At the HSE level, In4GeSb2S [I-42m] (remark: doubtful: the gap is so narrow that the bands may be inverted) shows a direction-averaged hole mass m_h (harmonic mean) of 0.069 m_0.

According to r²SCAN+SOC, SrMgZnGa2 [I-4m2] has a volume per atom of 21.9 Å^3/atom.